reaction AlH$_3$(NH$_3$)(g) + e⁻ → AlH$_2$(NH$_3$)⁻(g, weakly bound fragment complex) + H(g) by B2GP-PLYP-D3(BJ)//ωB97X-D3(BJ) (remark: not checked against measurements) → thermochemical threshold at 0 K 3.49 eV
reaction GeF$_4$(NH$_3$)(g) + e⁻ → GeF$_4$⁺(g) + NH$_3$(g) + 2e⁻ by r2SCAN-D4//ωB97X-D3(BJ) (remark: not checked against measurements) → thermochemical threshold at 0 K 15.08 eV
gas-phase dissociative ionization e⁻ + Ir(acac)(CO) → Ir(CO) + acac⁺ (rearranged) + 2 e⁻, acac: acetylacetonato by r2SCAN-D4//ωB97X-D3(BJ) (remark: not checked against measurements) → thermochemical threshold at 0 K 12.15 eV
the gas-phase dissociative ionization e⁻ + AlCl2(NHtBu) → AlCl2 + NHtBu⁺ (rearranged) + 2 e⁻ by r2SCAN-D4//ωB97X-D3(BJ) (remark: not checked against measurements) → thermochemical threshold at 0 K 9.05 eV
the gas-phase dissociative electron attachment e⁻ + H2O2 → HO2 + H⁻, parent molecule: hydrogen peroxide by PBE0-D3(BJ)//ωB97X-D3(BJ) (remark: not checked against measurements) → thermochemical threshold at 0 K 2.82 eV
gas-phase dissociative ionization e⁻ + Me2SO2 → CH3SO2 + CH3⁺ + 2 e⁻, parent molecule: dimethyl sulfone by r2SCAN-D4//ωB97X-D3(BJ) (remark: not checked against measurements) → thermochemical threshold at 0 K 12.83 eV
dissociative ionization of gaseous Pt(C$_2$H$_4$)(CO)$_2$ by electron impact to give Pt(C$_2$H$_4$)(CO) + CO⁺ + 2 e⁻ by PBE0-D3(BJ)//ωB97X-D3(BJ) (remark: not checked against measurements) → thermochemical threshold at 0 K 15.51 eV
gas-phase dissociative electron attachment e⁻ + HfCp(OH) → Hf(OH) + Cp⁻ by PBE0-D3(BJ)//ωB97X-D3(BJ) (remark: not checked against measurements) → thermochemical threshold at 0 K 2.59 eV
electron-attachment-induced dissociation of gaseous OsI into Os⁻ and a neutral iodine atom by B2GP-PLYP-D3(BJ)//ωB97X-D3(BJ) (remark: not checked against measurements) → thermochemical threshold at 0 K 1.52 eV
the gas-phase dissociative ionization e⁻ + SbO(OH)2 → SbO(OH) + OH⁺ + 2 e⁻ by PBE0-D3(BJ)//ωB97X-D3(BJ) (remark: not checked against measurements) → thermochemical threshold at 0 K 14.88 eV
gas-phase DEA pathway from Zn(OAc)$_2$ to the fragment anion OAc⁻ and its neutral counterpart Zn(OAc) by ωB97M-V//ωB97X-D3(BJ) (remark: not checked against measurements) → thermochemical threshold at 0 K 1.29 eV
gas-phase dissociative ionization e⁻ + GeH2(NMe3) → GeH2⁺ (as loosely held pieces) + NMe3 + 2 e⁻ by CCSD(T)//ωB97X-D3(BJ) (remark: not checked against measurements) → thermochemical threshold at 0 K 10.13 eV